Simulation summary

At the r2SCAN level, iron nickel phosphide (FeNiP) (space group I-4m2) shows a reflectance (450 nm) of 50 %, a reflectance (550 nm) of 56 %, a reflectance (633 nm) of 56 % and a reflectance (650 nm) of 57 %.